CaAl2Te4 (C2/c, no. 15) was studied in r2SCAN+rVV10, where its calculated least direct gap equals 2.24 eV. Within r2SCAN+rVV10, NaLaSnI3Br3 (P3) is found to have a calculated least direct gap of 3.08 eV. Ga2BAs2O8(AsO4) (I-4, no. 82) was studied in hybrid DFT (HSE06), where its calculated least direct gap equals 5.85 eV, its density equals 3.59 g/cm³ and its energy above competing phases equals 26 meV/atom. HgMoO4 (C2/c) was studied in hybrid DFT (HSE06), where its calculated least direct gap equals 3.80 eV. K2TeCl4 (P4/mmm) was studied in hybrid DFT (HSE06), where its calculated least direct gap equals 2.15 eV. Within hybrid DFT (HSE06), YInP2Se6 (P21, no. 4) is found to have a calculated least direct gap of 1.84 eV. WO3 (C2/m, no. 12) was studied in r2SCAN+U, where its calculated least direct gap equals 1.48 eV. In experiments on WO3 (P21/c), the smallest direct gap is 3.5 eV (direct optical gap, photoelectrochemical). Within DFT (r2SCAN), Cs2LuF5 (Amm2, no. 38) is found to have a calculated least direct gap of 6.10 eV. Within HSE06+D3, Ba2BiInSe5 (Cmc21, no. 36) is found to have a calculated least direct gap of 2.15 eV, a density of 6.32 g/cm³ and an energy above competing phases of -28 meV/atom. When Ba2BiInSe5 (Cmc21) is measured, the density is 6.049 g/cm³ (single crystal, 293 K, X-ray density, single-crystal X-ray diffraction). Na2Li(SH)3 (Cm, no. 8) was studied in hybrid DFT (HSE06), where its calculated least direct gap equals 4.65 eV. CaNbO3(OH) (Pca21, no. 29) was studied in hybrid DFT (HSE06), where its calculated least direct gap equals 4.82 eV. Within hybrid DFT (HSE06), PdZr2Se2S2 (Pm, no. 6) is found to have a calculated least direct gap of 1.17 eV.